r2SCAN predicts that TiWO$_{5}$ (100) (Pmn2$_{1}$, no. 31) (film 9.5 angstroms in thickness) has a VBM depth below vacuum of 6.8 eV.

PBEsol predicts that a (111) slab of cubic diamond (carbon) (16.5 Å film with H-terminated surfaces) has a VBM depth below vacuum of 3.2 eV.

PBEsol predicts that the (0001) surface of alpha-quartz GeO2 (P3121) (17.1 Å film) has a VBM depth below vacuum of 8.3 eV.

optB88-vdW gives the (11-20) face of potassium lutetium tetrafluoride (R-3m) (5.8 Å slab) a VBM depth below vacuum of 8.1 eV.